First-principles data

Mg-Ag-Cu compound MgAg2Cu, thin film exposing the (110) face, ~11 Å thick, outermost Ag replaced by Cd by BEEF-vdW -> mean density of states in a window of roughly ±0.2 eV centred on E_F 0.364 states/eV per atom
L12 FePd3 in Pm-3m, (311) surface, 3.5 Å film by r2SCAN -> mean density of states in a window of roughly ±0.2 eV centred on E_F 0.616 states/eV per atom, spin polarisation near the Fermi level -44.67 %, maximum atom-resolved spin moment 3.631 μ_B
Ba4ZnCuH12 (barium zinc copper hydride) in Cmmm by MACE-MPA-0 (machine-learned potential) -> B_0 40 GPa
Ca-Mg-Au compound CaMgAu2 in P4/mmm, (110) face, slab thickness = 4.8 Å by HISS+SOC -> computed E_gap 0.0 eV
Hf6B3N2 in C2/m by PET-OMat-S (machine-learned potential) -> volume per atom 14 Å³ per atom
In4PAsSb2 in I-42m by HSE06 -> computed maximum bandgap in the neighbourhood of the Fermi energy 0.222 eV, computed energy gap between occupied and unoccupied states 0.222 eV
Co-Pt-Pd compound Co3PtPd2, thin film exposing the (100) face, thickness ≈ 11 Å, indices referred to the ordered cell, Ni substituted for the outermost Pd by HISS -> magnetization M 1.4 μB per atom
Mg2Au4AgAl in R-3m by r2SCAN+SOC -> mean density of states in a window of roughly ±0.4 eV centred on E_F 0.252 states/eV per atom